DFT results

rhombohedral KYS2 (10-14) on top of B1 lithium fluoride (100) by r2SCAN+rVV10 -> work of separation 0.436 J/m2, shortest film–substrate distance 2.38 Å, interface dipole (ID) 0.792 eV
R-3 CaSnO3(0001) on Fd-3m Si(110), fit 3 by r2SCAN+rVV10 -> work of separation 0.305 J/m2, shortest film–substrate distance 3.01 Å, interface dipole (ID) -1.17 eV
hexagonal PtSb (10-10) on top of body-centered cubic tungsten (110), fit 2 by r2SCAN+rVV10 -> work of separation 2.97 J/m2, shortest film–substrate distance 2.60 Å, contact potential difference Φ(PtSb) − Φ(W) -0.384 eV
SnS on GeSe by r2SCAN+rVV10 -> Eb 22.2 meV Å⁻², vdW gap width 3.21 Å, interfacial dipole shift -0.0406 eV
P4/mmm K2PtCl4(100) on R3m Sb2TeSe2(0001) by r2SCAN+rVV10 with HSE06 band edges -> valence band offset of K2PtCl4 with respect to Sb2TeSe2 -0.690 eV, conduction band offset of K2PtCl4 with respect to Sb2TeSe2 1.88 eV
monoclinic lanthanum oxyorthosilicate (100) with a trigonal lanthanum oxide (0001) overlayer by r2SCAN+rVV10 with HSE06 band edges -> valence band offset of La2O3 with respect to La2SiO5 0.734 eV, conduction band offset of La2O3 with respect to La2SiO5 -0.234 eV
hexagonal thallium indium disulfide (0001) on top of cubic silicon (100), fit 2 by r2SCAN+rVV10 -> work of separation 0.714 J/m2, shortest film–substrate distance 2.66 Å, interface dipole (ID) -1.28 eV
tetragonal titanium trialuminide (001)/cubic gallium antimonide (100) interface by r2SCAN+rVV10 with HSE06 band edges (remark: this method failed a lab check: a barrier's change between two metals on one substrate) -> n-type Schottky barrier 0.686 eV, p-type Schottky barrier -0.0714 eV
cubic gallium arsenide (110) with an orthorhombic scandium(III) selenide (001) overlayer by r2SCAN+rVV10 with HSE06 band edges -> valence band offset of Sc2Se3 with respect to GaAs -0.722 eV, conduction band offset of Sc2Se3 with respect to GaAs -0.779 eV
cubic indium antimonide (100) with a cubic rubidium hydride (100) overlayer by r2SCAN+rVV10 with HSE06 band edges -> valence band offset of RbH with respect to InSb -1.99 eV, conduction band offset of RbH with respect to InSb 1.82 eV
C2/m Pt3Si(11-1) on P4mm BaTiO3(100), fit 2 by r2SCAN+rVV10 (remark: this method failed a lab check: work of separation) -> work of separation 1.44 J/m2
Fm-3m TiN(100) on P-4m2 InGaSb2(001) [zincblende (100)] by r2SCAN+rVV10 -> shortest film–substrate distance 2.43 Å, interface dipole (ID) -1.22 eV
Im-3m Na(110) on R-3m RbNdS2(10-14) by r2SCAN+rVV10 with HSE06 band edges (remark: this method failed a lab check: a barrier's change between two metals on one substrate; 4f levels left out) -> n-type Schottky barrier 0.197 eV, p-type Schottky barrier 2.88 eV
P42/m La2Pd2O5(110) on P42/mnm TiO2(101) by r2SCAN+rVV10 -> work of separation 1.87 J/m2, shortest film–substrate distance 1.87 Å, interface dipole (ID) -1.66 eV
F-43m CdTe(110) on F-43m YNiBi(110) by r2SCAN+rVV10 with HSE06 band edges -> valence band offset of CdTe with respect to YNiBi -1.45 eV, conduction band offset of CdTe with respect to YNiBi -0.378 eV
monoclinic Gd3BiO3 (100) on top of B1 lithium fluoride (100) by r2SCAN+rVV10 -> work of separation 0.511 J/m2, shortest film–substrate distance 1.87 Å, interface dipole (ID) 1.56 eV